Calculated properties

crystal, symmetry, theory, E_f [eV per atom]
LiCuAl2Se4, I-4, PBEsol, -0.8